We ran BEEF-vdW on CsRbLi3Br5 (Cm) and found that its heat of formation is -1.8 eV per atom. When K2AlH5 (P4/mmm) is calculated with DFT-LDA, the heat of formation is -0.3 eV per atom. When HfPdAgAl (F-43m) is calculated with GGA-PBEsol, the heat of formation is -0.5 eV per atom. When ordered HfSe1.5Te0.5 (P3m1) is calculated with optB88-vdW (remark: doubtful: it includes the strain energy of another functional's geometry), the heat of formation is -1.2 eV per atom. We ran HSE on Hf2NbC2 (R-3m) and found that its heat of formation is -0.8 eV per atom. When In3GaPSb3 (Pm) is calculated with GGA-PBEsol, the heat of formation is -0.1 eV per atom. When Mg4IrCu (I422) is calculated with rev-vdW-DF2, the heat of formation is -0.3 eV per atom. We ran PET-OMat-S (machine-learned potential) on Ga6AlN7 (I-4m2) and found that its heat of formation is -0.6 eV per atom. When RbLaSSe (R3m) is calculated with r²SCAN, the heat of formation is -2.1 eV per atom. We ran r²SCAN on CsAgCdTe2 (I-4m2) and found that its heat of formation is -0.7 eV per atom. When Ba4FeCoO6 (C2/m) is calculated with HSE, the heat of formation is -2.3 eV per atom. When AgBi3O6 (P2/m) is calculated with SevenNet-l3i5 (machine-learned potential), the heat of formation is -0.9 eV per atom. When Ba3SrO4 (Pm-3m) is calculated with r²SCAN, the heat of formation is -2.8 eV per atom. We ran PET-OMat-S (machine-learned potential) on Au2AgZn (P4/mmm) and found that its heat of formation is -0.2 eV per atom. When ordered MoGe0.5Si1.5 (P4/mmm) is calculated with r²SCAN, the heat of formation is -0.4 eV per atom. When CdZn5SSe5 (Cm) is calculated with DFT-LDA, the heat of formation is -0.7 eV per atom. When ordered Ge0.5Si0.5O2 (C2221) is calculated with SevenNet-l3i5 (machine-learned potential), the heat of formation is -2.2 eV per atom. When Ti3Mo (Cmcm) is calculated with PET-OMAD-S (machine-learned potential), the heat of formation is 0.0 eV per atom. We ran PET-OMat-S (machine-learned potential) on Cs2KCu3As2 (R-3m) and found that its heat of formation is -0.2 eV per atom. We ran PBEsol+D3 on Mg2CuInSe4 (Cm) (remark: doubtful: it includes the strain energy of another functional's geometry) and found that its heat of formation is -0.8 eV per atom. We ran HSE on Lu2ScBiO6 (R3) (remark: doubtful: it includes the strain energy of another functional's geometry) and found that its heat of formation is -3.0 eV per atom. When FeCo2Ni5 (P2/m) is calculated with HSE, the heat of formation is -0.2 eV per atom. When Al3InNP2As (Pm) is calculated with SOGGA11, the heat of formation is -0.5 eV per atom. When Ba2La2O2S3 (C2/m) is calculated with HSE, the heat of formation is -2.7 eV per atom. We ran r²SCAN on Ag2PtF6 (R-3) and found that its heat of formation is -1.4 eV per atom. When Cd3PbS4 (Pm-3m) is calculated with GGA-PBEsol, the heat of formation is -0.5 eV per atom. We ran GGA-PBEsol on MgZrIrRh (F-43m) and found that its heat of formation is -0.8 eV per atom. We ran r2SCAN+rVV10 on BiSbSe3 (Pmn21) and found that its heat of formation is -0.4 eV per atom. When CuNiP (F-43m) is calculated with GGA-PBEsol, the heat of formation is -0.3 eV per atom. We ran HSE on SnGe2SiS8 (P-4) and found that its heat of formation is -0.5 eV per atom. When In2Ga4AlSb7 (Imm2) is calculated with GGA-PBEsol, the heat of formation is -0.1 eV per atom. When PbHgSe2 (R3m) is calculated with MS-PBEl (remark: doubtful: it includes the strain energy of another functional's geometry), the heat of formation is -0.2 eV per atom.